Computed values

At the DFT (PBEsol) level, BaCo₂N₂(101) (space group #140) (5.0 Å film) shows a specific surface energy of 1.1 J/m².
According to r²SCAN+D4, a Tlᵢ× center in CsNaTlBi (space group #160) (32-atom cell, from the pure elements) (remark: doubtful: it includes the strain energy of another functional's geometry) has a defect formation enthalpy ΔH_f of 0.9 eV.